First-principles data

optB88-vdW//rev-vdW-DF2 run on the reaction IrO(CH2CHCH2)* → IrO* + CH2CHCH2* on Ir(111) (remark: this method puts whole depositions too far uphill) finished: energy of reaction with all species adsorbed separately = -0.59 eV